Calculated properties

W located at the Σ7 (321)[-111] symmetrical tilt grain boundary in body-centred cubic Mo, one solute atom per 0.93 nm² | r²SCAN (remark: not checked against measurements) | segregation energy to the free surface, referenced to a substitutional solute in bulk Mo, most favourable site on either fracture surface (negative favours segregation) 0.01 eV